Calculated properties

1. trigonal Hf₂ZrCN₂(101̄0) in P3̄m1, #164, 8.4 Å film: GGA-PBE mean nearest-neighbour distance 2.142 Å, film thickness measured between the outermost atomic centers 7.090 Å, closest atom–atom distance 2.030 Å
2. Sr₄As₂O, (100) surface slab, about 7 Å thick (on the ordered crystal's own axes), with Pb for the outermost Sr: GGA-PBE mean nearest-neighbour distance 2.714 Å, thickness t measured between outermost atomic centres 5.415 Å, nearest-neighbour distance from a substitution site to the rest of the slab 2.458 Å
3. trigonal ordered Mg₀.₅Zn₀.₅O(112̄0) in P3m1, #156, 4.9 Å film: GGA-PBE mean nearest-neighbour distance 1.926 Å, film thickness measured between the outermost atomic centers 3.323 Å, closest atom–atom distance 1.886 Å
4. MoCo2B4 in Immm, (001) surface, 18.6 Å film: GGA-PBE mean nearest-neighbour distance 1.937 Å, film thickness measured between the outermost atomic centers 16.89 Å, closest atom–atom distance 1.788 Å
5. monoclinic Rb₂CaHfSe₄(010) in C2/m, #12, 6.1 Å film: GGA-PBEsol mean nearest-neighbour distance 2.796 Å, film thickness measured between the outermost atomic centers 5.022 Å, closest atom–atom distance 2.473 Å
6. PtCu in P-6m2, (11-20) surface, 8.2 Å film: GGA-PBE mean nearest-neighbour distance 2.588 Å, film thickness measured between the outermost atomic centers 6.712 Å, closest atom–atom distance 2.559 Å
7. AlVC2 in P63mc, (10-10) surface, 14.3 Å film: GGA-PBEsol mean nearest-neighbour distance 1.918 Å, film thickness measured between the outermost atomic centers 12.93 Å, closest atom–atom distance 1.836 Å
8. B2 AlPt(110) in Pm3̄m, #221, 13.0 Å film: GGA-PBEsol mean nearest-neighbour distance 2.600 Å, film thickness measured between the outermost atomic centers 10.93 Å, closest atom–atom distance 2.520 Å